1. Li2CN2(101) (I4/mmm) on top of MoTe2(0001) (P6_3/mmc): r2SCAN+rVV10 with HSE06 band edges VBO (Li2CN2 − MoTe2) -0.212 eV, CBO (Li2CN2 − MoTe2) 3.50 eV
2. Sb2Te2Se(0001) (R-3m) covered by GeTe(11-20) (R3m): r2SCAN+rVV10 separation work 0.308 J m-2, shortest interfacial contact distance 3.43 angstrom, interfacial dipole 0.0750 eV